First-principles data

As measured, N4Zr3 (I-43d) has a = 6.74 Å (cubic (c-N4Zr3)). Within HSE06+D3, c-N4Zr3 is found to have a lattice parameter a of 6.660 Å.
Within LAK, B2CLuNi2 (space group I4/mmm) is found to have an atomic volume of 11 A^3/atom.
Within DFT (LDA), S4TaTl3 (space group I-43m) is found to have an enthalpy of formation of -0.6 eV per atom.
alpha-P4S3 was studied in B3LYP (remark: it relaxed far from the starting structure), where its calculated electronic band gap equals 4.6 eV.